We ran DFT (LDA) on a sheet of Ge$_8$Se$_3$STe$_4$ (remark: doubtful: it includes the strain energy of another functional's geometry) and found that its enthalpy of mixing from the two-dimensional end members Ge$_2$SeTe and Ge$_2$STe of the same structure type is -0.396 meV/atom.

We ran rMS-RPBEl on a freestanding sheet of ordered GeSe0.25S0.25Te0.5 (remark: doubtful: it includes the strain energy of another functional's geometry) and found that its enthalpy of mixing from the two-dimensional end members Ge$_2$SeTe and Ge$_2$STe of the same structure type is -0.961 meV/atom.